Within r²SCAN, the (101) surface of NaReO4 (I41/a) is found to have a surface energy σ of 0.23 J m⁻².